DFT results

| crystal | symmetry | method | net magnetic moment μ [Bohr magnetons per atom] |
|---|---|---|---|
| AuIrF6 | P-1, triclinic | r2SCAN | 0.25 |